one Pt adatom on Si(111):H (one H on each surface Si), surface reaction allowed
functional: DFT (PBEsol)
remark: the same calculation in r2SCAN+rVV10 missed its lab check; it reacts with the surface, and a lower structure may well be missing; the program warned about an electronic state
binding energy relative to the free atom (positive = bound): 5.26 eV